compound & space group & method & remark & electron band mass [m_e] \\
\hline
InVN$_{2}$Cl$_{2}$ & Cm & PBE+D3(BJ) & doubtful & 8.24 \\